Relaxed structures from a DFT study of As on Ga's site near the interface of Al2O3 on cation-terminated In0.5Ga0.5As(001)

They can include metastable forms and reference structures, such as a clean host or a free molecule. Learned potentials proposed many of the starting structures, and made any amorphous part.

A periodic cell (Al116As97Ga55H4In56O196), relaxed in HSE06:
524
Lattice="11.849 11.7451 0 -11.849 11.7451 0 0.4268 0.5867 31.418" pbc="T T T"
In -5.328 5.652 0.022
In -5.326 17.389 0.023
Ga -2.757 3.142 0.074
O -3.968 10.604 0.116
O 7.867 10.585 0.124
In -11.339 11.855 0.078
In 0.501 11.858 0.069
Ga -2.755 14.885 0.082
Ga 2.683 3.322 0.23
Ga 2.673 15.072 0.231
In -0.415 6.629 0.268
In -0.42 18.364 0.269
In -5.695 11.812 0.455
In 6.148 11.808 0.455
Ga -8.909 9.175 0.849
Ga 2.935 9.179 0.843
Ga -2.868 9.29 0.827
Ga 8.974 9.276 0.834
As 4.409 4.756 1.521
As 4.399 16.509 1.514
As -1.576 4.73 1.643
As -4.303 7.487 1.737
As -4.187 13.56 1.661
As 7.658 13.561 1.651
As -1.58 16.468 1.654
As 1.564 7.483 1.824
As -10.134 13.425 1.824
As 1.699 13.427 1.822
As -4.303 19.211 1.754
As 1.56 19.226 1.822
As -1.288 10.789 1.874
As 10.558 10.782 1.87
As -7.396 10.641 2.009
As 4.443 10.643 2.011
In 0.078 3.245 3.094
In -5.896 15.03 3.077
In 0.063 14.977 3.11
In 5.943 15.032 3.062
Ga -2.931 6.115 3.227
Ga 3.131 6.103 3.193
Ga -2.808 12.122 3.229
Ga 9.043 12.128 3.218
Ga 3.118 17.845 3.194
In -5.824 8.978 3.282
In 6.023 8.979 3.276
In 0.105 9.136 3.303
Ga -2.937 17.832 3.253
In 0.103 20.877 3.302
Ga -8.807 12.111 3.398
Ga 3.023 12.113 3.396
As 1.715 4.648 4.628
As -4.19 10.548 4.632
As 7.654 10.556 4.619
As 1.697 16.392 4.631
As -1.508 1.877 4.687
As -4.316 4.684 4.65
As -7.494 7.618 4.729
As -1.514 7.599 4.676
As 4.367 7.616 4.733
As -7.353 13.567 4.721
As -1.517 13.606 4.716
As 4.477 13.577 4.708
As -4.303 16.387 4.699
As -1.525 19.343 4.675
As -10.138 10.561 4.779
As 1.703 10.561 4.79
In 0.078 0.349 6.124
Ga -2.893 3.313 6.121
In 0.145 6.159 6.111
Ga -2.862 9.089 6.144
Ga 8.985 9.103 6.133
In -5.782 12.01 6.13
In 6.054 12.021 6.108
In 0.112 17.889 6.113
Ga 3.073 3.244 6.166
In -5.857 6.158 6.161
In 6.01 6.161 6.168
Ga -8.803 9.1 6.233
Ga 3.057 9.105 6.233
In 0.06 12.072 6.155
Ga -2.903 14.991 6.204
Ga 3.051 14.985 6.165
As 7.592 13.591 7.538
As 1.697 1.775 7.62
As -1.484 4.727 7.599
As 4.43 4.7 7.649
As -4.248 7.636 7.615
As 7.606 7.658 7.622
As -7.397 10.577 7.634
As -1.507 10.563 7.619
As 4.45 10.592 7.629
As 10.334 10.612 7.578
As 1.68 13.515 7.629
As -1.501 16.466 7.635
As 4.391 16.457 7.643
As 1.652 19.366 7.646
As 1.7 7.612 7.658
As -4.233 13.48 7.657
Ga 8.993 12.184 8.958
In 0.114 3.266 9.083
Ga -2.855 6.177 9.072
Ga 3.104 6.175 9.127
In -5.837 9.09 9.11
In 0.081 9.091 9.09
In 6.043 9.147 9.113
Ga -8.78 12.049 9.082
Ga -2.861 12.01 9.116
Ga 3.054 12.043 9.087
In -5.823 14.974 9.111
In 0.075 14.968 9.106
In 6.003 14.985 9.086
Ga -2.885 17.931 9.093
Ga 3.024 17.906 9.111
In 0.059 20.894 9.063
As 7.657 10.762 10.394
As -4.227 4.713 10.54
As -10.171 10.569 10.532
As 1.686 10.555 10.547
As 10.362 13.533 10.536
As 1.696 4.731 10.569
As -1.494 7.61 10.573
As 4.508 7.606 10.605
As -4.231 10.538 10.581
As -7.428 13.507 10.569
As -1.488 13.472 10.587
As 4.4 13.528 10.555
As -4.219 16.454 10.579
As 1.632 16.473 10.581
As 4.422 19.339 10.571
As -1.481 19.388 10.583
Ga 3.025 3.225 12.011
Ga -2.85 3.259 12.005
Ga -2.878 9.047 12.039
Ga 3.047 9.053 11.979
As 8.802 9.051 11.997
In 11.915 12.012 12.002
In -5.804 12.05 12.022
In 6.056 12.084 11.975
Ga -2.85 14.972 12.03
Ga 3.02 14.996 12.001
Ga 3.007 20.798 11.975
In -5.8 6.157 12.064
In 0.107 6.168 12.079
In 0.108 11.999 12.068
In 0.062 17.897 12.138
In 6.086 6.139 12.158
As -7.457 10.519 13.363
As 4.475 10.496 13.352
As 10.304 10.459 13.445
As 1.624 1.797 13.47
As 4.411 4.639 13.505
As -1.478 4.67 13.537
As -1.517 10.495 13.497
As -4.223 13.545 13.495
As 1.689 13.538 13.488
As 7.628 13.567 13.468
As 4.425 16.414 13.484
As -4.195 7.589 13.577
As 1.689 7.652 13.552
As -1.492 16.365 13.591
As 1.675 19.387 13.558
As -4.148 19.134 13.809
Ga -8.811 12.001 14.762
Ga 3.128 11.994 14.755
In -5.863 9.144 14.883
In 6.013 9.068 14.906
Ga -2.851 12.031 14.9
Ga 8.946 12.017 14.87
Ga 3.052 6.11 14.952
In -5.89 14.907 15.014
In 5.983 14.951 14.995
Ga 3.065 17.86 14.952
In -0.083 20.672 15.05
In 0.074 3.22 15.08
Ga -2.821 6.076 15.074
In -0.021 9.006 15.054
In 0.112 14.933 15.095
Ga -2.853 17.638 15.245
As 1.623 10.706 16.215
As 1.54 22.427 16.198
As 7.449 10.735 16.31
As -4.399 10.761 16.308
As -7.359 13.189 16.341
As 4.537 13.226 16.336
As 4.489 7.553 16.401
As 4.504 19.325 16.38
As 1.752 4.689 16.492
As -1.468 13.327 16.495
As 10.362 13.319 16.452
As 7.648 16.291 16.527
As 1.772 16.438 16.494
As -1.447 7.453 16.674
As -4.254 16.159 16.652
As -1.458 19.133 16.722
Ga 2.896 9.046 17.424
Ga 2.883 20.805 17.401
Ga -3.089 9.109 17.498
Ga 8.763 9.084 17.504
Ga -8.776 14.643 17.642
Ga 3.086 14.648 17.64
In -5.436 6.447 17.796
In -5.44 18.171 17.801
In 0.406 0.502 18.005
In 0.43 12.24 18.015
Ga 8.873 14.544 17.989
Ga -2.976 14.503 18.053
O 1.525 7.997 18.17
O 1.54 19.739 18.164
In 0.494 6.187 18.303
In -5.758 12.118 18.291
In 6.098 12.131 18.284
In 0.509 17.928 18.312
O 7.378 8.143 18.39
O -4.463 8.156 18.39
O 1.617 2.119 18.591
O 1.635 13.866 18.593
O 7.856 13.229 18.927
H -2.18 3.674 18.999
O -3.995 13.177 18.961
O -7.51 15.072 18.955
O 4.351 15.074 18.954
O -9.019 10.024 19.08
O 2.832 10.013 19.1
O -3.08 10.148 19.124
O 8.765 10.14 19.121
H -2.16 15.365 19.059
O 3.386 6.013 19.524
O 3.389 17.758 19.52
Al 1.375 8.977 19.605
O -7.486 12.442 19.608
O 4.365 12.442 19.602
Al 1.379 20.726 19.594
O -6.102 10.247 19.672
O 5.75 10.249 19.671
O 0.737 4.624 19.765
Al 4.591 4.83 19.801
Al -4.609 9.289 19.758
Al 7.235 9.283 19.755
O 0.745 16.368 19.77
Al 4.598 16.578 19.798
O -5.772 17.572 19.797
O 6.083 17.576 19.786
O -0.315 9.346 19.859
O -0.19 11.773 19.933
O 11.657 11.769 19.924
O -0.313 21.087 19.852
Al 1.175 2.959 20.078
Al -1.637 10.636 20.132
Al 10.21 10.63 20.125
Al -7.79 10.785 20.143
Al 4.065 10.786 20.147
Al 1.182 14.702 20.079
O -0.032 6.962 20.471
O -0.023 18.705 20.477
Al -7.446 13.988 20.587
Al 4.409 13.99 20.581
Al 8.043 13.22 20.75
O -0.354 2.497 20.83
Al -3.812 13.207 20.772
O -0.347 14.243 20.833
O -5.546 13.95 20.912
O 6.307 13.952 20.899
O 2.306 20.068 20.947
Al 3.125 6.807 21.005
O 2.3 8.317 20.958
Al 3.127 18.555 21
O 2.624 2.932 21.094
O -2.246 12.227 21.128
O 9.601 12.228 21.11
O 2.633 14.677 21.094
Al 0.486 5.516 21.247
O -4.625 8.204 21.194
O 7.221 8.202 21.194
Al -0.809 8.341 21.345
Al 0.488 17.257 21.254
Al -0.806 20.084 21.341
Al -5.62 6.707 21.355
Al 6.225 6.705 21.361
O -2.229 9.531 21.411
O -7.07 15.762 21.385
O 4.788 15.766 21.381
O -2.227 21.274 21.407
O -3.25 14.833 21.509
O 8.603 14.839 21.495
Al -0.393 12.582 21.625
Al 11.455 12.578 21.612
O -8.631 10.624 21.793
O 3.224 10.622 21.8
Al -1.521 3.281 21.949
O -4.473 11.928 21.942
O 7.381 11.934 21.926
Al -1.521 15.024 21.947
Al -5.106 15.429 21.917
Al 6.744 15.43 21.907
O 2.148 5.658 21.996
O 4.581 6.924 21.988
O 2.153 17.406 21.997
O 4.584 18.671 21.982
O -0.858 4.908 22.232
O -7.512 12.939 22.18
O 4.344 12.939 22.173
O -0.86 16.651 22.235
O 6.969 17.18 22.349
Al 3.098 4.081 22.44
O -10.574 12.669 22.384
O 1.281 12.668 22.386
Al 3.102 15.827 22.439
O -4.887 17.18 22.358
O -1.921 7.387 22.472
Al -3.322 8.547 22.493
O 0.375 9.042 22.531
Al 2.192 9.251 22.472
O -1.921 19.132 22.468
Al -3.322 20.292 22.49
O 0.376 20.788 22.526
Al 2.191 20.996 22.465
Al -5.834 12.836 22.622
Al 6.023 12.836 22.614
Al -2.829 11.487 22.812
Al 9.018 11.49 22.8
Al -8.95 12.108 22.82
Al 2.907 12.111 22.817
O -0.944 11.432 23.019
O 10.903 11.432 23.003
O -0.81 2.331 23.266
O -0.808 14.067 23.26
O -5.29 14.437 23.365
O 6.567 14.437 23.354
Al -1.532 6.028 23.491
Al -1.538 17.774 23.49
O 1.639 3.744 23.612
O 2.918 8.099 23.632
O 1.637 15.491 23.607
O 2.917 19.847 23.625
O 4.187 4.758 23.698
O -3.263 9.955 23.663
O 8.584 9.959 23.656
O 4.188 16.504 23.694
Al 1.06 2.061 23.785
Al 3.84 6.561 23.802
O -4.218 7.683 23.832
Al -0.005 10.219 23.814
Al 1.067 13.806 23.785
Al 3.835 18.306 23.796
O -4.215 19.433 23.831
Al -0.007 21.968 23.806
Al -4.524 5.979 24.033
O -2.967 12.899 23.96
O 8.886 12.897 23.954
Al -4.538 17.732 24.042
O 1.826 10.326 24.064
O 1.826 22.075 24.057
O -2.86 5.173 24.242
O -2.867 16.926 24.246
O -0.064 6.357 24.443
O -5.641 12.208 24.388
O 6.214 12.207 24.381
O -9.025 13.026 24.36
O 2.831 13.032 24.357
O -0.067 18.104 24.439
Al -4.472 13.515 24.598
Al 7.381 13.516 24.59
Al 1.217 5.106 24.728
O 5.307 6.814 24.739
Al 1.214 16.853 24.723
O 5.296 18.554 24.741
Al -1.506 13.434 24.914
Al 10.339 13.438 24.918
Al -3.644 8.939 25.093
Al 8.206 8.944 25.088
Al 2.433 8.974 25.091
Al 2.431 20.722 25.085
O 0.269 1.46 25.236
O -0.791 9.558 25.238
O 0.273 13.208 25.236
Al -6.784 16.413 25.244
Al 5.065 16.431 25.244
O -5.023 16.537 25.246
O 6.829 16.541 25.242
O 2.657 17.687 25.245
O -0.792 21.309 25.231
O 2.661 5.941 25.251
O -5.465 9.551 25.396
O 6.385 9.554 25.398
O -2.345 7.569 25.549
O -2.344 19.318 25.549
Al -3.286 4.149 25.722
Al -0.416 7.771 25.702
Al -3.287 15.894 25.719
Al -0.418 19.519 25.699
O -1.582 3.369 25.804
O -1.583 15.113 25.796
Al -6.426 8.164 25.89
Al 5.427 8.166 25.893
Al -5.734 11.232 25.868
Al 6.118 11.238 25.866
Al -8.125 13.219 25.882
Al 3.726 13.229 25.88
O 7.871 14.268 26.045
O -7.204 14.789 25.968
O 4.644 14.801 25.966
O -3.98 14.269 26.054
O 1.276 8.314 26.209
O 3.757 8.764 26.211
O 1.274 20.064 26.204
O 3.755 20.51 26.207
O 1.062 4.314 26.313
O -2.066 12.255 26.29
O 9.781 12.258 26.295
O 1.059 16.061 26.308
O -7.235 11.828 26.548
O 4.618 11.837 26.544
O -3.225 9.707 26.682
O 8.626 9.709 26.68
Al -1.531 10.514 26.692
Al 10.318 10.515 26.689
Al 0.771 1.058 26.837
Al 0.772 12.805 26.838
O 4.554 5.372 26.906
O 4.549 17.126 26.907
Al 2.645 5.116 27.016
Al 2.641 16.863 27.011
Al -0.396 3.672 27.1
O -0.686 6.576 27.054
Al -2.449 6.665 27.055
O -5.258 7.486 27.085
O 6.596 7.481 27.083
O 0.28 11.187 27.058
O -9.425 13.241 27.121
O 2.425 13.246 27.119
Al -0.399 15.418 27.094
O -0.686 18.325 27.052
Al -2.449 18.41 27.053
O 0.279 22.931 27.059
O -4.865 12.063 27.218
O 6.985 12.064 27.22
O -3.12 5.066 27.256
O -3.113 16.808 27.256
Al -3.358 13.047 27.378
Al 8.489 13.053 27.384
Al 2.63 8.103 27.591
Al 2.63 19.851 27.587
Al -6.976 15.426 27.734
Al 4.869 15.433 27.732
O -0.264 2.074 27.879
O -0.265 13.823 27.875
O 1.947 6.463 27.981
Al -4.192 8.853 28.025
Al 7.66 8.854 28.023
O 1.945 18.211 27.976
Al 5.619 6.346 28.127
Al 5.612 18.098 28.129
O 3.123 3.822 28.206
O -0.997 9.468 28.205
O 3.119 15.571 28.203
O -0.996 21.211 28.203
Al 0.288 6.216 28.447
O 4.191 7.574 28.403
O -5.759 9.721 28.441
O 6.093 9.712 28.441
Al -6.407 12.135 28.353
Al 5.443 12.145 28.352
Al 0.287 17.962 28.444
O 4.189 19.326 28.404
O -2.961 7.483 28.463
O -6.915 13.859 28.473
O 4.933 13.867 28.472
O -3.076 14.438 28.529
O 8.743 14.445 28.527
O -5.574 16.38 28.478
O 6.265 16.39 28.481
O -2.961 19.227 28.462
Al 0.399 10.42 28.607
Al 0.401 22.159 28.605
O -0.071 4.505 28.69
O 1.994 9.539 28.677
Al -3.835 15.988 28.721
Al 8.002 15.996 28.722
O -0.074 16.252 28.684
O 1.995 21.282 28.678
O -2.583 12.086 28.84
Al -8.744 13.713 28.753
Al 3.104 13.717 28.751
O 9.269 12.096 28.853
O -8.109 11.917 29.14
O 3.742 11.921 29.137
Al -1.224 13.136 29.239
Al 10.645 13.12 29.248
Al -1.833 8.492 29.448
Al -6.629 8.581 29.421
Al 5.221 8.574 29.422
Al -1.832 20.235 29.448
O -3.379 9.528 29.499
O 8.475 9.531 29.494
O -0.381 7.203 29.675
Al 3.058 10.49 29.748
O -0.052 11.768 29.722
O -0.379 18.947 29.675
O -0.04 23.503 29.727
O -5.653 7.128 29.752
O 6.195 7.119 29.753
Al -8.794 10.487 29.753
Al -3.762 11.18 29.773
Al 8.088 11.18 29.777
O -5.316 12.048 29.834
O 6.533 12.047 29.834
O 1.742 2.136 29.917
O 1.741 13.885 29.914
Al 0.66 3.54 30.021
Al 0.656 15.287 30.016
O -3.533 4.773 30.442
O -3.529 16.509 30.442
O -0.943 2.681 30.557
O -7.643 9.393 30.577
O 4.205 9.393 30.573
O -0.945 14.43 30.557
H -7.689 15.015 30.68
H 4.149 15.013 30.685
O 1.508 4.648 31.07
O 1.5 16.399 31.066
O -1.384 8.814 31.172
O -9.675 10.787 31.242
O 2.171 10.792 31.234
O -1.393 20.548 31.176
